Computed values

- Ca2BiHfO6 [R3]: r2SCAN average Ca Bader charge 1.60 e, average Bi Bader charge 2.17 e, average Hf Bader charge 2.67 e, average O Bader charge -1.34 e
- Mg2Rh3Ge2 [R3m]: r2SCAN worst-axis resistivity scaling figure of merit ρ0 × λ 21.2 ×10⁻¹⁶ Ω m²